Simulation summary

- clean (110) surface of molybdenum in comparison with amorphous HfO2 bearing 6.7 OH per square nanometer, initial uptake of MoCl5 after the inhibitor 3-hexyne (100 Pa; a full layer wherever it stays), precursor at 10 Pa: transition-state theory on rev-vdW-DF2//r²SCAN+rVV10 (no better than guessing on published processes) (remark: this method missed its lab check on sticking probabilities; first steps on ideal surfaces, not a film's selectivity; one patch of a glass that a learned potential made; the limits are for a further step that takes 1 s or no time; this approach missed its lab check on selectivity; uptake on HfO2 may be too high; uptake on Mo(110) is rough) lower limit of log10 of the uptake rate on Mo(110) over that on HfO2 (250 °C) -3.0, lower limit of log10 of the uptake rate on Mo(110) over that on HfO2 (400 °C) -6.3, lower limit of log10 of the uptake rate on Mo(110) over that on HfO2 (550 °C) -8.5, upper limit of log10 of the uptake rate on Mo(110) over that on HfO2 (250 °C) -0.1, upper limit of log10 of the uptake rate on Mo(110) over that on HfO2 (400 °C) -0.8, upper limit of log10 of the uptake rate on Mo(110) over that on HfO2 (550 °C) -1.4